Simulation summary

At the scalar-relativistic MP2 level, a single gas-phase pair of neutral Br and W atoms (lowest-lying state found, classical elastic scattering, repulsive part of the interaction, vs. relative kinetic energy) (remark: not checked against measurements) shows a momentum-transfer cross section (at 100 eV) of 4.89 Å², a momentum-transfer cross section (at 300 eV) of 3.14 Å² and a momentum-transfer cross section (at 1000 eV) of 1.76 Å².

At the RPBE on rescaled rev-vdW-DF2 geometries level, Si-terminated PtSi(011) with one Pt atom 1.0 Å below the surface replaced by Ru (lattice parameters b < a < c) (remark: the same calculation in rev-vdW-DF2 missed its lab check on pure metals) shows a substitution energy (Ru taken from solid Ru, Pt returned to solid Pt) of 0.26 eV and a segregation energy (from the like site 4.0 Å deep, negative if this site is favored) of 0.42 eV.

According to HSE06-D3(BJ)//r²SCAN+rVV10, the etch step (*CH2)2(*O)SiF + HF(g) → (*CH2)2SiF2 + *OH (HF breaking the Si-O back bond; CH2 in place of two of the site's O neighbours) on (101)-oriented α-cristobalite SiO2 with 4.9 single surface silanol groups per square nanometer (supercell cross-section 1.63 nm²) (remark: not checked against measurements) has an adsorption energy before reaction (negative if bound) of -0.63 eV and a reaction energy (from the separated reactants to the product) of -0.04 eV.

At the PBE0-D3(BJ)/SMD//B3LYP-D4 level, HF2⁻ attack on a Ga(OH)2(H2O)-NHGa(OH)2(H2O) cluster representing GaN with Ga–N bond rupture in aqueous medium (1 M etchant, 3 more waters treated explicitly, bond from the metal to the incoming group forms first) (remark: this method missed its lab check; includes the metal's uptake of water; the metal may hold too few waters; forms with a further bridge, which can be much lower, were left out) shows a Gibbs energy of the product complex relative to the separated reactants (25 °C) of -29.8 kJ/mol.

According to HSE06 (partly with r²SCAN force constants) + T-matrix and Boltzmann transport, Mg_i in zinc-blende SiC (charge +2, defect conc. 1E20 cm-3, w/o free-carrier scattering) (remark: the same calculation in r2SCAN missed its lab check on dopants that give free carriers; the defect's scattering is probably a little low; may not be converged in the phonon mesh) has a lattice thermal conductivity at 300 K (with only the defect's force-constant change, as if it had no mass) of 322 W/(m K).

At the DFT (PBEsol) level, HfO2 in the monoclinic P21/c phase (+1% biaxial strain relative to the polar phase's (011) plane, lowest-energy orientation for this phase) (remark: not checked against measurements) shows a mean static permittivity (at fixed strain) of 19.9, a static permittivity normal to the film (at fixed strain, with its long axis in the film's plane and its twofold axis at about 45° to the film's normal) of 22.0, a mean optical permittivity of 5.02, a lowest principal static permittivity (at fixed strain) of 14.8, a middle principal static permittivity (at fixed strain) of 21.9 and a highest principal static permittivity (at fixed strain) of 22.8.

According to HSE06-D3(BJ)//r²SCAN+rVV10, the etch step (*Ge)2(*GeH)GeF + HF(g) + H2O(g) → (*Ge)2GeF2 + *GeH2 + H2O(g) (HF breaking the Ge-Ge dimer bond, with H2O as the proton's relay) on H-terminated Ge(100)-(2×1) (one H per dimer atom) (supercell cross-section 1.28 nm²) (remark: its k-points omit Γ, so the gap may be too wide) has a lowest unoccupied level of the slab (after the step, with any gaseous product gone, relative to vacuum) of -3.62 eV.

At the a collision-limit estimate on ωB97M(2)//PBE0-D3(BJ) level, the gas-phase reaction InF2(OH) → InF2 + OH (remark: not checked against measurements) shows a log10 of an upper bound on the high-pressure rate constant in s⁻¹ (200 °C) of -19.8, a log10 of an upper bound on the high-pressure rate constant in s⁻¹ (300 °C) of -13.3 and a log10 of an upper bound on the high-pressure rate constant in s⁻¹ (400 °C) of -8.8.